With r2SCAN on r2SCAN+rVV10 geometries, we obtain for a surface O atom (bonded to 3 Hf, and to Si of the adsorbate; 0.9 Å below the adsorbate-free surface's top heavy atom) beside intact adsorbed SiH2(NEt2)2 on hydroxylated monoclinic HfO2(-111), with 2.3 terminal OH and 2.3 bridging OH per nm² (coverage 0.57 per nm²) a Bader charge of O (ground state) of -1.52 e and a Bader charge of O (with the core hole, counting its charge) of -0.91 e.